SrHf2CoP4 (R3m, rhombohedral) was studied in PET-OMat, harmonic, on a structure that the potential relaxed and DFT didn't, where its lowest optical phonon at Γ (negative if imaginary) by a learned potential equals 39 cm⁻¹, its highest phonon at Γ without the LO shift by a learned potential equals 479 cm⁻¹, its lowest phonon among the waves that double the cell (negative if imaginary) by a learned potential equals 21 cm⁻¹, its most imaginary phonon (negative, or 0 if there is none) by a learned potential equals 0 cm⁻¹, its top of the phonon spectrum by a learned potential equals 485 cm⁻¹ and its mean phonon frequency by a learned potential equals 212 cm⁻¹.

Within PET-MAD, harmonic, on a structure that the potential relaxed and DFT didn't, IrZn4C3 (P-3, trigonal) is found to have a lowest optical phonon at Γ (negative if imaginary) by a learned potential of 6 cm⁻¹, a highest phonon at Γ without the LO shift by a learned potential of 1553 cm⁻¹, a lowest phonon among the waves that double the cell (negative if imaginary) by a learned potential of -42 cm⁻¹, a most imaginary phonon (negative, or 0 if there is none) by a learned potential of -42 cm⁻¹ and a top of the phonon spectrum by a learned potential of 1571 cm⁻¹.

Rh2OS2 (Pbcn, orthorhombic) was studied in PET-MAD, harmonic, on a structure that the potential relaxed and DFT didn't, where its lowest optical phonon at Γ (negative if imaginary) by a learned potential equals 117 cm⁻¹, its highest phonon at Γ without the LO shift by a learned potential equals 502 cm⁻¹, its lowest phonon among the waves that double the cell (negative if imaginary) by a learned potential equals 67 cm⁻¹, its most imaginary phonon (negative, or 0 if there is none) by a learned potential equals 0 cm⁻¹, its top of the phonon spectrum by a learned potential equals 502 cm⁻¹ and its mean phonon frequency by a learned potential equals 304 cm⁻¹.

La2In3N5 (Pmn21, orthorhombic) was studied in PET-MAD, harmonic, on a structure that the potential relaxed and DFT didn't, where its lowest optical phonon at Γ (negative if imaginary) by a learned potential equals 14 cm⁻¹, its highest phonon at Γ without the LO shift by a learned potential equals 629 cm⁻¹, its lowest phonon among the waves that double the cell (negative if imaginary) by a learned potential equals 7 cm⁻¹, its most imaginary phonon (negative, or 0 if there is none) by a learned potential equals 0 cm⁻¹, its top of the phonon spectrum by a learned potential equals 629 cm⁻¹ and its mean phonon frequency by a learned potential equals 286 cm⁻¹.

Ir3Cu5 (P4132, cubic) was studied in PET-MAD, harmonic, on a structure that the potential relaxed and DFT didn't, where its lowest optical phonon at Γ (negative if imaginary) by a learned potential equals 79 cm⁻¹, its highest phonon at Γ without the LO shift by a learned potential equals 247 cm⁻¹, its lowest phonon among the waves that double the cell (negative if imaginary) by a learned potential equals 53 cm⁻¹, its most imaginary phonon (negative, or 0 if there is none) by a learned potential equals 0 cm⁻¹, its top of the phonon spectrum by a learned potential equals 247 cm⁻¹ and its mean phonon frequency by a learned potential equals 154 cm⁻¹.

Ni2Ir2S5 (I-4) was studied in PET-OMat, harmonic, on a structure that the potential relaxed and DFT didn't, where its lowest optical phonon at Γ (negative if imaginary) by a learned potential equals 67 cm⁻¹, its highest phonon at Γ without the LO shift by a learned potential equals 415 cm⁻¹, its lowest phonon among the waves that double the cell (negative if imaginary) by a learned potential equals 49 cm⁻¹, its most imaginary phonon (negative, or 0 if there is none) by a learned potential equals 0 cm⁻¹, its top of the phonon spectrum by a learned potential equals 416 cm⁻¹ and its mean phonon frequency by a learned potential equals 237 cm⁻¹.

Within a learned potential, harmonic, on a structure that the potential relaxed and DFT didn't, cesium perchlorate (CsClO4) (F-43m, cubic) is found to have a lowest optical phonon at Γ (negative if imaginary) by a learned potential of 64 cm⁻¹, a highest phonon at Γ without the LO shift by a learned potential of 1116 cm⁻¹, a lowest phonon among the waves that double the cell (negative if imaginary) by a learned potential of 35 cm⁻¹, a most imaginary phonon (negative, or 0 if there is none) by a learned potential of 0 cm⁻¹, a top of the phonon spectrum by a learned potential of 1169 cm⁻¹ and a mean phonon frequency by a learned potential of 436 cm⁻¹.

InGeSi (Cmcm) was studied in PET-MAD, harmonic, on a structure that the potential relaxed and DFT didn't, where its lowest optical phonon at Γ (negative if imaginary) by a learned potential equals 1 cm⁻¹, its highest phonon at Γ without the LO shift by a learned potential equals 500 cm⁻¹, its lowest phonon among the waves that double the cell (negative if imaginary) by a learned potential equals -8 cm⁻¹, its most imaginary phonon (negative, or 0 if there is none) by a learned potential equals -8 cm⁻¹ and its top of the phonon spectrum by a learned potential equals 500 cm⁻¹.

TaGaC (Ama2, orthorhombic) was studied in a learned potential, harmonic, on a structure that the potential relaxed and DFT didn't, where its lowest optical phonon at Γ (negative if imaginary) by a learned potential equals -24 cm⁻¹, its highest phonon at Γ without the LO shift by a learned potential equals 668 cm⁻¹, its lowest phonon among the waves that double the cell (negative if imaginary) by a learned potential equals -24 cm⁻¹, its most imaginary phonon (negative, or 0 if there is none) by a learned potential equals -24 cm⁻¹ and its top of the phonon spectrum by a learned potential equals 713 cm⁻¹.

Within PET-MAD, harmonic, on a structure that the potential relaxed and DFT didn't, ZnSn2SiO5 (P21, monoclinic) is found to have a lowest optical phonon at Γ (negative if imaginary) by a learned potential of 51 cm⁻¹, a highest phonon at Γ without the LO shift by a learned potential of 1032 cm⁻¹, a lowest phonon among the waves that double the cell (negative if imaginary) by a learned potential of 26 cm⁻¹, a most imaginary phonon (negative, or 0 if there is none) by a learned potential of 0 cm⁻¹, a top of the phonon spectrum by a learned potential of 1045 cm⁻¹ and a mean phonon frequency by a learned potential of 357 cm⁻¹.

SnNbF6 (P42/nmc, tetragonal) was studied in PET-MAD, harmonic, on a structure that the potential relaxed and DFT didn't, where its lowest optical phonon at Γ (negative if imaginary) by a learned potential equals 38 cm⁻¹, its highest phonon at Γ without the LO shift by a learned potential equals 576 cm⁻¹, its lowest phonon among the waves that double the cell (negative if imaginary) by a learned potential equals 22 cm⁻¹, its most imaginary phonon (negative, or 0 if there is none) by a learned potential equals 0 cm⁻¹, its top of the phonon spectrum by a learned potential equals 576 cm⁻¹ and its mean phonon frequency by a learned potential equals 266 cm⁻¹.

Within PET-MAD, harmonic, on a structure that the potential relaxed and DFT didn't, Lu2PtO5 (P3m1) is found to have a lowest optical phonon at Γ (negative if imaginary) by a learned potential of 63 cm⁻¹, a highest phonon at Γ without the LO shift by a learned potential of 718 cm⁻¹, a lowest phonon among the waves that double the cell (negative if imaginary) by a learned potential of 36 cm⁻¹, a most imaginary phonon (negative, or 0 if there is none) by a learned potential of 0 cm⁻¹, a top of the phonon spectrum by a learned potential of 734 cm⁻¹ and a mean phonon frequency by a learned potential of 341 cm⁻¹.

Within PET-OMat, harmonic, on a structure that the potential relaxed and DFT didn't, Ti8Si (P-3m1) is found to have a lowest optical phonon at Γ (negative if imaginary) by a learned potential of 17 cm⁻¹, a highest phonon at Γ without the LO shift by a learned potential of 363 cm⁻¹, a lowest phonon among the waves that double the cell (negative if imaginary) by a learned potential of 8 cm⁻¹, a most imaginary phonon (negative, or 0 if there is none) by a learned potential of 0 cm⁻¹, a top of the phonon spectrum by a learned potential of 363 cm⁻¹ and a mean phonon frequency by a learned potential of 196 cm⁻¹.

InBS3 (P61, hexagonal) was studied in PET-MAD, harmonic, on a structure that the potential relaxed and DFT didn't, where its lowest optical phonon at Γ (negative if imaginary) by a learned potential equals 50 cm⁻¹, its highest phonon at Γ without the LO shift by a learned potential equals 726 cm⁻¹, its lowest phonon among the waves that double the cell (negative if imaginary) by a learned potential equals 29 cm⁻¹, its most imaginary phonon (negative, or 0 if there is none) by a learned potential equals 0 cm⁻¹, its top of the phonon spectrum by a learned potential equals 744 cm⁻¹ and its mean phonon frequency by a learned potential equals 307 cm⁻¹.

CaNiIn2O5 (C2/m) was studied in PET-OMat, harmonic, on a structure that the potential relaxed and DFT didn't, where its lowest optical phonon at Γ (negative if imaginary) by a learned potential equals 51 cm⁻¹, its highest phonon at Γ without the LO shift by a learned potential equals 594 cm⁻¹, its lowest phonon among the waves that double the cell (negative if imaginary) by a learned potential equals 32 cm⁻¹, its most imaginary phonon (negative, or 0 if there is none) by a learned potential equals 0 cm⁻¹, its top of the phonon spectrum by a learned potential equals 594 cm⁻¹ and its mean phonon frequency by a learned potential equals 291 cm⁻¹.

LaTiAg6 (Pmm2, orthorhombic) was studied in PET-MAD, harmonic, on a structure that the potential relaxed and DFT didn't, where its lowest optical phonon at Γ (negative if imaginary) by a learned potential equals -15 cm⁻¹, its highest phonon at Γ without the LO shift by a learned potential equals 287 cm⁻¹, its lowest phonon among the waves that double the cell (negative if imaginary) by a learned potential equals -16 cm⁻¹, its most imaginary phonon (negative, or 0 if there is none) by a learned potential equals -16 cm⁻¹ and its top of the phonon spectrum by a learned potential equals 287 cm⁻¹.